Calculated properties

compound	space group	system	method	remark	energy of formation [eV]
Al3GaO6	Cm	neutral vacancy on the O sublattice (VO) (site 6 of 6), 30-atom cell, chemical potentials of the pure elements	r2SCAN meta-GGA	doubtful: it includes the strain energy of another functional's geometry	7.06
Sc3InN4	R-3m	neutral vacancy on the In sublattice (VIn), 32-atom cell, chemical potentials of the pure elements	SevenNet-0 (machine-learned potential)	-	2.66
Al2NP	R3m	neutral H interstitial, 28-atom cell, from the pure elements	r2SCAN meta-GGA	doubtful: it includes the strain energy of another functional's geometry	1.11
Ge4S2SeTe	Pm	neutral vacancy on the Ge sublattice (VGe) (site 1 of 4), 32-atom cell, chemical potentials of the pure elements	DFT (PBEsol)	doubtful: it includes the strain energy of another functional's geometry	1.22
Co3Sn2S2	R-3m	neutral S vacancy, 28-atom cell, from the pure elements	DFT (PBEsol)	-	2.64
Ga5AlAs6	P3m1	neutral As on the Ga site (AsGa) (site 5 of 5), 36-atom cell, chemical potentials of the pure elements	r2SCAN meta-GGA	-	2.26
MgLaGa	P31m	neutral Mg on the La site (MgLa), 27-atom cell, chemical potentials of the pure elements	DFT-LDA	doubtful: it includes the strain energy of another functional's geometry	1.16
GeSi3O8	Cmmm	neutral Ge-on-Si antisite (site 2 of 2), 24-atom cell, from the pure elements	r2SCAN meta-GGA	doubtful	3.43